Simulation summary

* Au at the Σ3 (112)[1-10] symmetric tilt grain boundary in fcc Cu, one solute atom per 0.63 nm²: PBEsol (remark: the same calculation in r2SCAN missed its lab check) segregation energy at the most stable site, relative to a substitutional site in bulk Cu (negative = favorable segregation) -0.23 eV